DFT-r2SCAN run on Zr4PbC3 in R-3m finished: ratio of the DOS at E_F to the average DOS on the fuller side = 0.64, electronic density of states (DOS) averaged over the fuller side = 0.49 per eV per atom